Simulation summary

formula	system	method	remark	result
TS geometry for migration of atomic oxygen into the Ti<sub>5</sub>Si<sub>3</sub>(0001) surface terminated by both Si and Ti	O coverage 2.1 atoms/nm², between the most stable subsurface sites at depths of up to 2.15 Å and 2.15–4.3 Å	rev-vdW-DF2	-	maximum host-atom displacement 0.66 Å; energy penalty for host lattice deformation 1.00 eV
am-SiO<sub>2</sub> with 4.1 F per nm² of surface	ligand transfer F* + SiCl3(CH3) → Cl* + SiFCl2(CH3), which hands Cl to a top Si atom (originally bonded to 3 O and 1 F), surface unit cell of 1.45 nm²	r2SCAN+rVV10	not checked against measurements; one patch of a glass that a learned potential made; the surface is metastable, as it has a lower form	reactant adsorption energy before reaction (negative means binding) -0.50 eV; reaction energy at infinite separation of both reactants and products 0.05 eV; E(adsorbed products) − E(separated reactants) -0.20 eV; product desorption energy 0.25 eV
GaN (hexagonal, P63mc) with 2.78% Ti occupancy on the Ga site (1.2×10²¹ cm⁻³)	periodic array of neutral dopants, at the undoped r2SCAN lattice, site symmetry m	r2SCAN	not checked against measurements; another form is close in energy, and other methods may prefer it; dopant states pin the Fermi level, so the carrier count is an estimate	Δ(E<sub>F</sub> − E<sub>CBM</sub>) on switching on spin-orbit coupling for the pristine host in the rigid-band approximation (RBA) at the same n-type carrier density 0.001 eV
wet-chemical Si-H bond oxidation by aqueous H<sub>2</sub>SO<sub>5</sub> in a Si(GeH<sub>3</sub>)<sub>3</sub>-H cluster representing SiGe	3 additional explicit water molecules, 1 M preassociated etchant, single-step oxidation	ωB97M-V/SMD//B3LYP-D4	this method missed its lab check; probably too high, as this functional overestimates saddles with a long O-O bond	electronic energy of the transition state relative to the separated reactants (Si-O forms, H-O forms, Si-H breaks, O-O breaks and 2 H transfers) 87.5 kJ/mol
β-phase Si<sub>3</sub>N<sub>4</sub> (10-10) surface functionalized with NH<sub>2</sub> at 4.5 groups/nm² and NH at 4.5 groups/nm²	etch step (*N)3Si(OH) + H2O(g) + H2O(g) → (*N)2Si(OH)2 + *NH + H2O(g) (H2O breaking the Si-N back bond, with a second H2O as the proton's relay), 1.32 nm² supercell	transition-state theory on r2SCAN+rVV10	this method missed its lab check on barriers	common logarithm of the rate coefficient in s⁻¹ for crossing the barrier from the adsorbed state at 25 °C -30.7; common logarithm of the rate coefficient in s⁻¹ for crossing the barrier from the adsorbed state at 250 °C -12.7; common logarithm of the rate coefficient in s⁻¹ for crossing the barrier from the adsorbed state at 600 °C -3.1
amorphous Ga-Zn oxide (Ga:Zn = 2:1)	O atom (bonded to 3 Ga; 2.68 Å from the defect) at an O vacancy holding one H (charge -1; as H on metal; the missing O was bonded to 2 Ga and 1 Zn; nearest metals Ga at 1.6 Å, Zn at 1.8 Å, Ga at 3.1 Å, Zn at 3.4 Å and Ga at 3.5 Å)	r2SCAN	such values missed their lab check; a learned potential made the glass; metals trap two of the electrons	¹⁷O quadrupolar coupling constant C_Q 5.82 MHz; quadrupolar asymmetry 0.23
otherwise H-covered Si(001)-2×1	band of the Ge-H stretch of GeH bonded to Ge and two Si (one mode per cell) at the reacting site after the step Ge2H6(g) → Ge2H5* + H* (at the two atoms of one dimer (bare Ge and bare Ge)), 2.4 nm² cell	PBEsol	the product may have lower forms	harmonic wavenumber 2008 cm^-1
OH-terminated anatase TiO<sub>2</sub>(001) (4.7 terminal OH nm⁻²)	surface Ti atom (bonded to 4 O, and to O of the adsorbate; 1.5 Å below the adsorbate-free surface's top heavy atom) beside the adsorbed product of the step OH* + AcOH → OAc* + H2O, at a coverage of 0.78/nm²	r2SCAN+rVV10	the real surface's full reconstruction is left out; the product may have lower forms	minimum Ti–O bond length 1.77 Å; max. Ti-O bond distance 2.01 Å; Ti–O bond length to the adsorbate 1.86 Å
Pca2_1 HfO<sub>2</sub>:Ca with 3.12% Ca on the cation sublattice and 1.56% compensating plus 1.56% uncompensated V_O on the O sublattice	fully relaxed, one Hf<sub>31</sub>CaO<sub>62</sub> special quasirandom structure (SQS), single-domain, x_1 along the long axis and x_3 along P, with P referenced to fluorite	r2SCAN	not checked against measurements	piezoelectric tensor component d<sub>33</sub> -1.8 pm/V; piezoelectric tensor component d<sub>31</sub> -2.8 pm/V; piezoelectric tensor component d<sub>32</sub> -1.8 pm/V; piezoelectric tensor component d<sub>15</sub> -2.8 pm/V; piezoelectric tensor component d<sub>24</sub> 6.8 pm/V; d33,f (clamped film, along c) -3.17 pm/V
InN	calcium atom occupying an indium lattice site, μ<sub>i</sub> = μ<sub>i</sub>(pure element) for every species	rev-vdW-DF2 with HSE06 band edges	an unsure finite-size correction; not checked against measurements	E<sub>form</sub> (E<sub>F</sub> at midgap) -0.13 eV; preferred defect charge q with the electron chemical potential at mid-gap -1 e
reaction AlI3* → AlI2* + I* on Al-terminated γ-TiAl(110) precovered with 4.4 N(CH3)2 per nm²	1.37 nm² surface supercell	r2SCAN+rVV10//rev-vdW-DF2	the same calculation in rev-vdW-DF2 missed its lab check on clean surfaces' barriers; the saddle has no imaginary mode on a rigid slab; the layer rearranges into a higher form than its reference, and a lower one may exist; the slab's lower magnetic state isn't used; the clean surface's value is doubtful; it binds differently on the clean surface	transition-state energy relative to that on the clean surface, both referenced to the gas phase 2.53 eV
cluster of 4 manganese atoms on a bare (10-10)-oriented wurtzite ZnO substrate	not reacted with the substrate	HSE06+D3(BJ)//r2SCAN+rVV10	the same calculation in r2SCAN+rVV10 missed its lab check; rests on an intact structure that is metastable against reacting with the surface; the program warned about an electronic state; the flat form isn't level	relative energy of the upright or heaped isomer with respect to the flat-lying isomer -0.09 eV